First-principles data

Within HSE06, NaAg2AlF6 (R-3) is found to have a computed E_g^dir of 4.71 eV.
Within HSE06, KLiBe₂F₆ (potassium lithium beryllium fluoride) (C2/c) is found to have a computed E_g^dir of 10.09 eV.
MgB₄C₂N₂ (P2₁2₁2) was studied in HSE06, where its computed E_g^dir equals 2.70 eV.
Within r2SCAN, Li₅YS₄ (lithium yttrium sulfide) (P2₁/m) is found to have a computed E_g^dir of 2.12 eV.
Within r2SCAN+D4, N₄S₄O₃ (Fmm2) is found to have a computed E_g^dir of 1.26 eV.
Within r2SCAN+rVV10, NaSbSe₂ (R-3m) is found to have a computed E_g^dir of 1.12 eV. Experimentally, NaSbSe2 (Fm-3m) has a band gap of 1.3 eV (298 K, approximate).
Within HSE06, Tl2HgSb2Te5 (P3m1) is found to have a computed E_g^dir of 0.63 eV.
Within r2SCAN, gamma-P3N5 (Imm2) is found to have a computed E_g^dir of 3.92 eV.
Within HSE06, CaH₅B (Pmn2₁) is found to have a computed E_g^dir of 4.96 eV.
Within HSE06+D3, Rb₂YBiS₄ (rubidium yttrium bismuth sulfide) (P2/m) is found to have a computed E_g^dir of 3.02 eV, a density of 4.65 g/cm3 and an E_compound − E_competing phases of -1 meV atom⁻¹.
Within r2SCANh, CsIBr (I4/mmm) is found to have a computed E_g^dir of 3.03 eV and a density of 3.75 g/cm3.
CsNiO₂ (cesium nickel oxide) (Ima2) was studied in r2SCAN+rVV10, where its computed E_g^dir equals 1.11 eV.
Within HSE06, barium thorate (Imma) is found to have a computed E_g^dir of 5.12 eV and a density of 7.61 g/cm3. In the lab, BaThO3 (perovskite type) shows a density of 7.68 g/cm³ (X-ray cell volume).
Within HSE06, Cs₂LiYBi₂ intermetallic (Ibam) is found to have a computed E_g^dir of 1.47 eV.
Na₂Ag₂F₁₃ (sodium silver fluoride) (P1) was studied in r2SCAN, where its computed E_g^dir equals 1.81 eV.
Within HSE06, CsPtSn intermetallic (F-43m) is found to have a computed E_g^dir of 1.02 eV.